DFT results

tetragonal Cu₂MoO₄ (space group P4/nbm, #125)
functional: r2SCAN+U
theoretical minimum vertical gap between the valence and conduction bands: 1.19 eV